DFT results

Task: estimate the r2SCAN result for Sc2Ti3Ni4ZnSn5 (space group Imm2).
Answer: enthalpy of formation -0.57 eV atom⁻¹

Task: estimate the r2SCAN result for Li2BaNd2Sc2Te6 (space group R-3m) (remark: 4f moments left out).
Answer: magnetization M 0.00 μB/atom

Q: What does r2SCAN give for HfTa2Nb5 (space group Cmmm)?
A: The enthalpy of formation is 0.04 eV atom⁻¹.

Q: What does HSE06, on the structure from r2SCAN+D4, of the electrons alone, at long wavelengths give for PtS2 (space group R-3m)?
A: The Δn (HSE06) is 1.287 and the n (HSE06) is 3.193.

Q: What does r2SCAN give for TiSe (space group P6_3/mmc)?
A: The D_calc is 6.11 g/cc, the ΔE vs. competing phases is 64 meV/atom, the crystal binding energy relative to isolated atoms is 4.82 eV atom⁻¹ and the Fermi-level density of states is 0.21 per eV per atom.

Q: What does r2SCAN give for Ba2YAlO5 (space group P2_1/c) (temperature: 300)?
A: The lattice thermal conductivity along the most conductive direction at 300 K (BTE, r2SCAN) is 2.11 W/m·K, the κ_L (avg., isotopically pure, 300 K, r2SCAN-BTE) is 1.91 W/m·K, the 4ph scattering rate Γ_4ph normalised by the total rate for heat-carrying modes at 300 K (BTE with r2SCAN force constants) is 12.9 %, the phonon mean free path at which the normalized cumulative κ_L reaches 0.5 (BTE with r2SCAN, T = 300 K) is 20.8 nm, the r2SCAN-BTE κ_l ∥ a at 300 K is 1.83 W/m·K and the b-axis κ_l at T = 300 K obtained by solving the BTE with the r²SCAN functional is 2.11 W/m·K.

Task: estimate the r2SCAN result for the (201) facet of TbInF4 (space group Cm).
Answer: specific surface energy 0.36 J m⁻²

Q: What does r2SCAN+rVV10 give for KAgAu (space group Cmcm)?
A: The average volume per atom is 25.2 Å3/atom.